Computed values

* In2AlGaS6 (space group R3): PET-OMat-S+D3(BJ) (machine-learned potential) polycrystalline shear wave velocity 2.505 km s⁻¹, elastic-constant Debye temperature TD 310.6 K
* SiO2, (001) film, about 9 Å thick: HSE06@PBE electron affinity 3.93 eV
* TiSi2, (001) film, about 7 Å thick: GGA-PBE mean density of states in a window of roughly ±0.2 eV centred on EF 0.453 states/eV per atom
* Lu2CoRu5B4 (space group Cmmm): GGA-PBE (remark: doubtful: it includes the strain energy of another functional's geometry) energy of mixing ΔE_mix (reference states: LuCo3B2 and LuRu3B2, both in space group P6/mmm) 12.21 meV/atom
* CuPt-ordered Ga0.5In0.5As(11-20) slab, 6.2 Å film: optB88-vdW E_vac − E_VBM 5.13 eV
* Cu4Zr3Pd (space group Im-3m): EAM (force field) average volume per atom 15.6 Å³ per atom
* ordered AlSe0.5S0.5 (space group P-3m1): r²SCAN computed direct band gap 2.728 eV
* MoSSe (space group Pm): PBE+D3(BJ) lattice parameter a 5.561 angstrom, cell length b 3.212 angstrom, lattice parameter c 12.43 angstrom
* thortveitite-type Cd2V2O7: DFT-LDA (remark: doubtful: it includes the strain energy of another functional's geometry) formation energy -2.18 eV/atom
* NiCu4 (space group C2/m), (001) surface, 5.4 Å film: MACE-MPA-0 (machine-learned potential) surface energy σ 1.48 J m-2
* InGa5Se6 (space group Cm), sheet, 1 layer: HSE06@PBE computed bandgap energy 2.72 eV
* TiNiSi4 (space group R-3m): PET-OMat-S (machine-learned potential) average volume per atom 14.8 Å³ per atom
* SnSi2C3 (space group Cmc21): PBE+D3 computed bandgap energy 2.49 eV
* Sr3ZrTi2O9 (space group P-3), bismuth-for-titanium substitution (BiTi), 1 in 6: GGA-PBEsol total spin moment ms of the cell 1 Bohr magnetons, largest on-site spin moment 0.117 Bohr magnetons
* CuTi2S4 (space group I41/amd): GGA-PBE (remark: doubtful) mean density of states in a window of roughly ±0.4 eV centred on EF 0.461 states/eV per atom
* Co2ZrSi2(100) slab (space group I4/mmm), 5.6 Å film: r²SCAN computed bandgap energy 0.00 eV
* In3PAsSb (space group Cm): GGA-PBE formation energy -0.19 eV/atom
* La3InN (space group P4/mmm), under -1.2% of biaxial strain in the (001) plane: rSCAN mean density of states in a window of roughly ±0.4 eV centred on EF 0.472 states/eV per atom
* RuFe(110) slab (space group Pm-3m), 6.3 Å film: GGA-PBE surface energy σ 2.34 J m-2
* Ir3Co5 (space group Fmm2), Au substituting for Ir (site 1 of 2), under -3.6% of biaxial strain in the (100) plane ({11-20} on the underlying hexagonal axes), 8.33% Au: GGA-PBEsol mean density of states in a window of roughly ±0.4 eV centred on EF 1.186 states/eV per atom, spin polarization near the Fermi level -9.82 %, total spin moment ms of the cell 30.05 Bohr magnetons, largest on-site spin moment 1.506 Bohr magnetons
* NaBiS2 (space group R-3m): GGA-PBEsol lattice parameter a 4.014 angstrom, lattice parameter c 20.17 angstrom, density 5.241 g/cm³, nearest-neighbor distance averaged over all atoms 2.841 angstrom, shortest interatomic contact 2.819 angstrom
* θ-TaN (space group P-6m2): GGA-PBE (remark: doubtful: it includes the strain energy of another functional's geometry) formation energy -1.12 eV/atom [observed: TaN (phase not stated): formation enthalpy -252.3 kJ/mol (298 K)]
* cubic WO3, neutral oxygen vacancy (VO), 32-atom cell, W-rich: SCAN (remark: doubtful: it includes the strain energy of another functional's geometry) energy of formation 0.80 eV
* Ta2O5(010) slab (space group Cmmm), 13.1 Å film: GGA-PBEsol electron affinity 4.78 eV [observed: Ta2O5 (phase not stated): electron affinity 3.2 eV]
* InGaSeTe (space group R3m), neutral indium vacancy (VIn), under +1% of biaxial strain in the (0001) plane (on the ordered crystal's own axes), 28-atom cell, from the pure elements: PBE+D3(BJ) energy of formation 2.03 eV
* tetragonal scheelite BiVO4(001) slab, 8.7 Å film: GGA-PBE computed bandgap energy 1.87 eV
* MgZnO2 (space group R-3m), neutral Zn vacancy, 28-atom cell, from the pure elements: GGA-PBE energy of formation 4.69 eV
* Tl2O, sheet: GGA-PBEsol electron affinity 4.11 eV
* AlGa7P2As6 (space group Cm): GGA-PBE (remark: doubtful: it includes the strain energy of another functional's geometry) formation energy -0.36 eV/atom
* ordered W0.5Mo0.5O3 (space group P4mm), tantalum-for-tungsten substitution (TaW), 1 in 4: GGA-PBE (remark: doubtful) ΔE_sub -0.64 eV
* CdI2-type FeBr2 (space group P-3m1), isolated sheet, 4 layers: LDA (VWN) net spin moment 1.33 Bohr magnetons per atom
* ScAlO3 (space group R32), neutral O vacancy (next to 2 Al), 40-atom cell: WC computed largest gap near EF 2.392 eV, computed occupied-unoccupied gap 1.679 eV